Q: What does r²SCAN+rVV10 give for a free-standing ZrO2 slab (parent phase: polar orthorhombic Pca21, orientation: (100), cation layers: 6) (polar axis [001], HF-covered surfaces (2 HF/26 Å² each)) (remark: not checked against measurements)?
A: The polar displacement in the film's middle as a share of the bulk's (along the bulk's direction) is 100 %, the polar displacement of the cations relative to the anions in the film's middle (in-plane magnitude) is 0.289 Å and the polar displacement of the cations relative to the anions in the film's middle (out-of-plane magnitude) is 0.000 Å.

Q: What does ωB97M-V/SMD//B3LYP-D4 give for the third transition state in the aqueous cleavage of the Ti-N bond of Ti(OH)3-NHTi(OH)3 (a cluster model of the oxidised surface of a nitride of Ti) by HF2⁻ with NH4⁺ (3 further explicit waters, etchant at 1 mol/L, its parts already together, a path on which the metal first binds the new group; at this point: Ti-N breaks)?
A: The intrinsic atomic orbital charge on the central Ti is 1.57 e and the intrinsic atomic orbital charge on the leaving N is -0.96 e.

Task: estimate the harmonic transition-state theory on RPBE//rev-vdW-DF2 result for the reaction SiH2OC(CH3)(CHC(CH3)(O))* → acac* + SiH2* on Sc/Si-terminated ScSi(010) (axes c < a < b) (acac: acetylacetonate) (remark: the program warned about an electronic state).
Answer: log10 of the forward rate constant in s⁻¹ (200 °C) 9.9, log10 of the forward rate constant in s⁻¹ (300 °C) 10.5, log10 of the forward rate constant in s⁻¹ (400 °C) 10.9 and log10 of the backward rate constant in s⁻¹ (300 °C, per site at unit coverages) 3.4

Task: estimate the PBEsol + harmonic transition-state theory on rescaled r²SCAN geometries and vibrations result for F migration by the interstitial mechanism in Pt (space group Fm-3m) (under 1 bar of F2, as if the solution stayed dilute and no compound formed) (remark: not checked against measurements; run without spin, though r2SCAN would give the crystal moments).
Answer: log10 of the permeability in atoms/(m s) (100 °C) -30.1, log10 of the permeability in atoms/(m s) (400 °C) -8.4 and log10 of the permeability in atoms/(m s) (800 °C) 1.7

Q: What does HSE06 (relaxed in HSE06) + transition-state theory with r²SCAN prefactors give for an O vacancy in amorphous In-Ga-Zn oxide (In:Ga:Zn = 5:1:3) (168-atom sample no. 5) (remark: a learned potential made the glass; not checked against measurements)?
A: The activation energy of the defect's diffusivity (charge +2, 100 to 400 °C) is 1.44 eV and the log10 of the diffusivity's Arrhenius prefactor in cm²/s (charge +2, 100 to 400 °C) is -0.9.

Q: What does r²SCAN+rVV10 give for 6-atom Ru nucleus on Ru(0001) (homoepitaxy) (lowest-energy structure found, unreacted with the surface) (remark: this method missed its lab check)?
A: The binding energy per atom against isolated adatoms (positive if bound) is 0.58 eV, the energy to detach one atom as an isolated adatom is 1.02 eV, the energy per atom relative to the bulk metal is 0.83 eV, the binding energy per atom against free atoms (positive if bound) is 5.84 eV and the energy to split into adsorbed clusters of 3 and 3 atoms is 1.47 eV.

Q: What does scalar-relativistic CCSD(T) give for the Xe + Hf system (two neutral atoms in free space) (lowest electronic state found, head-on collision, vs. center-of-mass energy) (remark: not checked against measurements; lacks spin-orbit coupling, which matters here)?
A: The distance of closest approach (at 1 eV) is 2.620 Å, the distance of closest approach (at 3 eV) is 2.299 Å, the distance of closest approach (at 10 eV) is 1.951 Å, the distance of closest approach (at 30 eV) is 1.632 Å and the distance of closest approach (at 100 eV) is 1.294 Å.

Task: estimate the r²SCAN+rVV10 result for strontium-doped HfO2, monoclinic P21/c polymorph, 3.12% cation-site substitution, 1.56% of O sites vacant as compensation (film constrained in plane to the (111) net of the polar phase, biaxially strained by -1%, own lowest-energy orientation, alloy modeled by one Hf31SrO63 SQS) (remark: not checked against measurements; the monoclinic phase is strongly distorted).
Answer: energy relative to the polar Pca21 film 40.3 meV per formula unit

Task: estimate the r²SCAN molecular dynamics result for the N recoil in hexagonal AlN (aluminum nitride) (space group #186) (wurtzite-type, 192-atom supercell at 0 K, recoil atom 4-fold coordinated by Al, launched along [0.45 -1 0.55 0.56], 32° from head-on with a bonding partner, Al atom 1.6 Å along the launch line and 1.0 Å off it) (remark: not checked against measurements; from the kinematics of one head-on collision with a free atom).
Answer: minimum Xe ion energy to give the threshold recoil (for any lasting damage) 62.0 eV and minimum electron energy to give the threshold recoil (for any lasting damage) 123 keV

Task: estimate the r²SCAN with a full core hole result for an O atom (neighbours In at 2.03 Å (which has 6 O), In at 2.06 Å (6 O), In at 2.09 Å (6 O)) in In-Ga-Zn oxide (amorphous, 3:1:1 metal atomic ratio) (pristine structure from quench run 2, 1 eV line broadening, absolute energy scale set by the measured peak of ZnO) (remark: not checked against measurements; a learned potential made the glass).
Answer: peak cross-section of the O K-edge absorption (1st of 2 peaks) 0.72 Mb and peak cross-section of the O K-edge absorption (2nd of 2 peaks) 1.08 Mb

Q: What does ωB97M-V//ωB97X-D3(BJ) give for the gas-phase dissociative ionization e⁻ + Al(acac)2 → Al(acac)⁺ + acac + 2 e⁻ (acac: acetylacetonato) (remark: not checked against measurements)?
A: The thermochemical threshold energy at 0 K is 11.50 eV.

Task: estimate the RPBE//rev-vdW-DF2 result for Si2Cl6* → SiCl2SiCl3* + Cl* on the Si-terminated NiSi2(111) surface.
Answer: energy of the transition state relative to the gas-phase reactant 1.47 eV

Task: estimate the r²SCAN+rVV10 result for the band of the O-H stretch of weakly hydrogen-bonded OH bonded to Si (3 modes per cell) at the reacting site after the step O-H* + HfCl4 → O-HfCl3* + HCl on amorphous SiO2 with 4.1 OH/nm² (computational cell 1.5 nm² in area) (remark: not checked against measurements; one small patch, and a learned potential made the glass; the product may have lower forms).
Answer: infrared intensity (per cell, field normal to the surface) 230 km/mol

Q: What does r²SCAN+rVV10 give for polar orthorhombic (Pca21) Hf0.5Zr0.5O2 with Si on 6.25% of the cation sites (clamped to the polar phase's (001) plane at +2% biaxial strain, in its own lowest orientation, one quasi-random Hf15Zr15Si2O64 cell)?
A: The effective coordination number of Si is 4.8, the mean bond length of Si is 1.734 Å, the effective coordination number of Hf is 6.1, the mean bond length of Hf is 2.111 Å, the effective coordination number of Zr is 6.3 and the mean bond length of Zr is 2.134 Å.

Q: What does r²SCAN+rVV10 give for m-Hf0.5Zr0.5O2 (space group P21/c) with uncompensated oxygen vacancies at 1.56% of oxygen sites (film constrained in plane to the (111) net of the polar phase, biaxially strained by +2%, own lowest-energy orientation, alloy modeled by one Hf16Zr16O63 SQS)?
A: The mean Born effective charge of Hf is 5.25 e, the mean Born effective charge of Zr is 5.14 e and the mean Born effective charge of O is -2.64 e.

Task: estimate the LAK on r²SCAN geometries result for molybdenum-doped P6₃mc ZnO with 2.08% substitution on the zinc sublattice (8.8×10²⁰ dopant atoms/cm³) (periodic charge-neutral doping, pristine r2SCAN lattice constants, SOC not included) (remark: the same calculation in HSE06 missed its lab check).
Answer: optical effective mass along c (undoped host with as many electrons in rigid bands) 0.508 m_e and optical effective mass perpendicular to c (undoped host with as many electrons in rigid bands) 0.526 m_e